DFT results

Tl2CdGeS4 in I-42m was studied in HSE, where its computed bandgap equals 1.59 eV.